O2 adsorbate on α-quartz SiO2(10-10), vicinal silanol density 7.6 nm⁻², adsorbed as the whole molecule, 0.76 per square nanometre by RPBE-D3//r2SCAN+rVV10 (remark: the same calculation in r2SCAN+rVV10 missed its lab check) => binding energy to the surface (negative if bound) -0.09 eV
the reaction (MeCp)* + O* → cyclo[C(CH2)CHCHCHCH]* + OH* on Ir(100) by harmonic transition-state theory on RPBE//rev-vdW-DF2 (remark: the barrier may be too low, as DFT didn't follow the whole path) => log10(kf/s⁻¹) at 200 °C, per site at unit coverages 5.6, log10(kf/s⁻¹) at 300 °C, per site at unit coverages 6.8, log10(kf/s⁻¹) at 400 °C, per site at unit coverages 7.5, log10 kb (s⁻¹ per site, unit coverages) at 300 °C 4.3
monoclinic ZrO2, Al dopant on a Zr site paired with a N dopant on an O site (Al_Zr–N_O), charge +1, spin 1/2, on the O site with 3 Zr at a mean 2.09 Å, about C1 symmetry, nucleus: Zr with 7 O at 2.01 to 2.37 Å, 2.97 Å from the atom with the most spin by HSE06 hybrid DFT (remark: this charge is never the stable one; the isotropic part lacks core polarization) => axial hyperfine parameter b of ⁹¹Zr (defined by A∥ = a + 2b) -1.70 MHz
reaction Ru(acac)2(CO)2* → Ru(acac)2(CO)* + CO* on Ru(0001) precovered with 4.4 C2H5 per nm², 1.59 nm² cell, acac: acetylacetonate by harmonic transition-state theory on optB88-vdW//rev-vdW-DF2 (remark: the same calculation in rev-vdW-DF2 missed its lab check on clean surfaces' barriers; the layer rearranges into a higher form than its reference, and a lower one may exist; the search may have missed a lower arrangement of the layer; any barrier to entering the layer is left out; may be too fast, as any rise to the separated fragments isn't counted) => base-10 logarithm of the reaction probability per incident gas molecule at 300 °C, if not blocked by the layer 0.0
the gas-phase addition Ta((CH3)3CN)(N(CH3)2)3 + SiH4 → Ta((CH3)3CNH)(N(CH3)2)3(SiH3) by ωB97X-D3(BJ) => Hirshfeld charge of Ta in the first reactant 0.67 e, H–Si bond length (reacting bond, second reactant) 1.48 Å, Mayer bond order (MBO) of the reactive H–Si bond in the second reactant 0.96
Ni3Si (Pm-3m), interstitial Cl diffusion by RPBE on rescaled r2SCAN geometries (remark: not checked against measurements; the small cell strains the interstitial, raising its energy; the small cell strains the saddle, raising its energy; reaching this path from the most stable site may cost more) => migration energy for three-dimensional diffusion excluding zero-point energy 0.12 eV, energy barrier to diffusion in 3D with zero-point vibrational energy from r2SCAN 0.11 eV
interstitial O near the interface of HfO2 on Si(001), 7.1 Å into the amorphous HfO2 from interface 2, the lower (001) face of Si against HfO2, bonded to 2 Hf + 1 O at charge 0, bonded to 3 Hf at charge -2 by HSE06 hybrid DFT (remark: one site in one model) => net spin magnetic moment in charge state 0 0.00 Bohr magnetons, shortest bond length of the O atom, to O, charge state 0 1.417 Å, partial charge of the oxygen atom from intrinsic atomic orbitals, charge state 0 -0.39 e
hexagonal La2O3 (P-3m1), F on O's site next to Zr on La's site, charge -1, spin 1/2, on the O site with 6 La at a mean 2.73 Å, about C1 symmetry, nucleus: La with 7 O at 2.30 to 2.92 Å, 3.68 Å from the atom with the most spin by HSE06 hybrid DFT (remark: the cell is far too small for this state) => Voronoi atomic spin population ρ 0.089 electrons, PAW-sphere s spin population of the atom 0.001 electrons, PAW-sphere p spin population of the atom 0.004 electrons, Nd↑ − Nd↓ in the atom's PAW sphere 0.035 electrons, f component of the site's PAW-sphere spin magnetisation 0.008 electrons
atomic Cl adsorbed on Ni/Si-terminated NiSi(111) precovered with 1.9 Me-amd per nm², 1.54 nm² cell, Me-amd: N,N'-dimethylacetamidinate by rev-vdW-DF2 (remark: the layer rearranges into a higher form than its reference, and a lower one may exist; the search may have missed a lower arrangement of the layer) => minimum bond length from adsorbed-species chlorine to surface silicon 2.15 Å
gaseous GeHF2, name: difluorogermyl radical by binary-encounter-Bethe (BEB) theory on G0W0 levels//ωB97X-D3(BJ) (remark: not checked against measurements) => electron energy at the peak of the ionisation cross section 94 eV
gas-phase protolysis Ir(acac)(CO)2 + HBr → IrBr(CO)2 + Hacac, Hacac: acetylacetone (enol), acac: acetylacetonate by ωB97X-D3(BJ) => Δ‡S at 298 K and 1 bar (singlet PES, referenced to separated reactants) -146.3 J/(mol K), change in zero-point energy on going from the free reactants to the singlet transition state 3.1 kJ mol⁻¹
ZnO, Cu dopant on a Zn site paired with a S dopant on an O site (Cu_Zn–S_O), charge 0, spin 1/2, about Cs symmetry, nucleus: S with 1 Cu at 2.22 Å and 3 Zn at 2.25 to 2.26 Å, part of the defect, 2.22 Å from the atom with the most spin by DD-PBE0 on HSE06 geometries (remark: the isotropic part lacks core polarization) => isotropic component of the sulfur-33 hyperfine interaction 35.6 MHz, anisotropic ³³S hyperfine parameter b (A∥ = a + 2b) 12.8 MHz
near-interface C interstitial in nitrided SiO2/4H-SiC on the polar faces, 5.6 Å into the amorphous SiO2 from interface 1, the Si face, (0001), of 4H-SiC against nitrided SiO2, bonded to 1 O + 1 Si at charge +2, bonded to 1 O + 2 Si at charge -1 by r2SCAN meta-GGA (remark: one site in one model; includes a wider rearrangement of the stack; the same calculation in HSE06 missed its lab check) => effective correlation energy U_eff at charge state 0 2.84 eV
polar orthorhombic Hf0.5Zr0.5O2 (space group 29) with cation-site Ca at 6.25% and compensating O vacancies on 3.12% of the O sublattice, (001) film, +2% biaxial strain, Hf15Zr15Ca2O62 SQS cell, homogeneous polarization switching via Pbcm with O crossing the cation planes by DFT-LDA (remark: not checked against measurements) => polarisation switching barrier 137.2 meV per formula unit, energy offset of the reversed-polarization state from the starting state, without dopant migration 0.9 meV per formula unit, spontaneous polarization Ps (half the switched charge along c) 64.5 μC/cm2
tetragonal SrTiO3 (I4/mcm), Os on Ti's site, charge -1, spin 1/2, about C4h symmetry, nucleus: Os with 6 O at 1.99 to 2.02 Å, part of the defect and with the most spin by DD-PBE0 on HSE06 geometries (remark: some of the distortion may be the host's own) => Voronoi atomic spin population ρ 0.750 electrons
Sb-substituted Si3Ge (P-4m2, 1.56% of Ge atoms replaced, dopant density 1.9×10²⁰ cm⁻³), ordered alloy phase, periodic dopants in the neutral charge state, lattice vectors of the r2SCAN-relaxed undoped host by r2SCAN meta-GGA (remark: not checked against measurements) => shift of the Fermi level relative to the conduction band edge due to spin-orbit coupling (rigid-band undoped host, same electron count) 0.000 eV
clean TiN(100) surface, surface Ti atom (bonded to 5 N, and to C of the adsorbate; 0.1 Å above the adsorbate-free surface's top heavy atom) beside the adsorbed product of the step AlMe3 → AlMe2* + Me*, surface coverage 0.86 nm⁻² by RPBE ΔSCF on r2SCAN+rVV10 geometries (remark: its lab check passed, but had no case like this; the program warned about the relaxation's electronic state; its calibration, in a metal, may not carry over; the product may have lower forms) => EB(Ti 2p3/2) (EF = 0, calibrated to one experimental line) 455.03 eV
H2O adsorbate on Rh(111) with an existing adlayer of 1.9 C5H4Me per nm², 1.57 nm² of surface per periodic cell by rev-vdW-DF2 (remark: this method missed its lab check on clean surfaces; the clean surface's cell may differ in width; it binds differently on the clean surface) => adsorption energy difference from the bare surface (positive if weaker) 0.09 eV
diamond cubic Si (Fd-3m), Bi on Si's site next to Zn on Si's site, charge 0, spin 1/2, about Cs symmetry, nucleus: Si with 3 Si at 2.33 to 2.34 Å and 1 Zn at 2.44 Å, with the most spin by DD-PBE0 on HSE06 geometries (remark: probably depends on the cell's size) => Voronoi atomic spin population ρ 0.189 electrons
homogeneous gas reaction in which HfH(CH3O)3 and AlH3 swap ligands to yield HfH2(CH3O)2 and AlH2(CH3O) by PW6B95-D3(BJ)//ωB97X-D3(BJ) (remark: not checked against measurements; the saddle lies below the separated products) => ΔH‡ (298 K, singlet path, vs. separated reactants) -60.7 kJ mol⁻¹
SiHCl2 on nickel-terminated δ-Ni2Si(100) (axes b < a < c) with a pre-existing CH2CHCH2 coverage of 2.9 per nm², 1.05 nm² of surface per periodic cell by rev-vdW-DF2 => minimum bond length from adsorbed-species silicon to surface nickel 2.22 Å, intramolecular Cl–Si bond length of the adsorbed species 2.12 Å, intramolecular Si–H bond length of the adsorbed species 1.50 Å
amorphous 1:1:4 indium-gallium-zinc oxide, Zn atom (bonded to 4 O; 1.83 Å from the defect) at an O vacancy (charge +2; the missing O was bonded to 1 In and 3 Zn; nearest metals Zn at 1.8 Å, Zn at 2.0 Å, Zn at 2.2 Å, In at 2.4 Å and Ga at 3.5 Å) by r2SCAN meta-GGA (remark: not checked against measurements; a learned potential made the glass; without the cell's charged background, about 0.2 eV higher per unit of positive charge; with the core hole its sign may differ) => initial-state chemical shift of the Zn 1s binding energy from its mean in the defect-free film 0.45 eV, Zn 1s BE shift (initial state only, same atom, defective minus pristine) -0.09 eV
cubic diamond (C), Ba at a substitutional site (Ba_C), -2 charge state, excluding phonon scattering by free carriers by r2SCAN + T-matrix and Boltzmann transport (remark: this method missed its lab check on dopants that give free carriers) => phononic thermal conductivity at 300 K with 1 × 10¹⁷ defects per cubic centimeter 2310 W/mK, 300 K lattice thermal conductivity at a defect density of 1E18 cm-3 2130 W/mK, κph (T = 300 K, n_def = 1 × 10¹⁹ cm⁻³) 1330 W/mK, phononic thermal conductivity at 300 K with 1 × 10²⁰ defects per cubic centimeter 372 W/mK
fluorinated bixbyite In2O3(111), with 3.4 F per nm², ligand transfer F* + Al(CH3)3 → CH3* + AlF(CH3)2, which hands CH3 to a top In atom (originally bonded to 3 O and 3 F; already with 1 CH3 in place of as many F), 1.78 nm² cell by HSE06-D3(BJ)//r2SCAN+rVV10 (remark: not checked against measurements; the reagent may bind far more strongly at the surface's O) => binding energy of the reactant on the surface before reaction (negative if bound) -1.77 eV